DFT results

Q: What does DFT (PBEsol) give for tetragonal HfZr2SiO8 (space group I-42m) (at 15 GPa) (remark: without LO-TO splitting)?
A: The highest-frequency Γ mode without LO–TO splitting is 877 cm^-1.

Task: estimate the r2SCAN+rVV10 result for monoclinic ZrSeTe (space group C2/m) (remark: without LO-TO splitting).
Answer: highest-frequency Γ mode without LO–TO splitting 237 cm^-1

Task: estimate the DFT (PBEsol) result for Mg6La4LiAg (space group Fmm2) (remark: without LO-TO splitting).
Answer: highest-frequency Γ mode without LO–TO splitting 312 cm^-1

Task: estimate the PET-OMat-S (machine-learned potential) result for tetragonal SrPd2P2 (space group P4/mmm) (remark: without LO-TO splitting).
Answer: highest-frequency Γ mode without LO–TO splitting 313 cm^-1

Task: estimate the DFT (r2SCAN) result for orthorhombic Ga3As2Sb (space group Cmc21) (remark: without LO-TO splitting).
Answer: highest-frequency Γ mode without LO–TO splitting 258 cm^-1

Q: What does DFT (r2SCAN) give for cubic Nb3Pd (space group Pm-3n) (remark: without LO-TO splitting)?
A: The highest-frequency Γ mode without LO–TO splitting is 244 cm^-1.

Q: What does GFN1-xTB (tight binding) give for SnGe7C4 (space group P3m1) (remark: without LO-TO splitting)?
A: The highest-frequency Γ mode without LO–TO splitting is 647 cm^-1.

Q: What does PET-OMat-S (machine-learned potential) give for trigonal CoIr2Si6 (space group P-3m1) (remark: without LO-TO splitting)?
A: The highest-frequency Γ mode without LO–TO splitting is 360 cm^-1.